Computed values

r2SCAN+U gives BaIn₂UBr₈ [P2/m] an E_f of -1.52 eV atom⁻¹.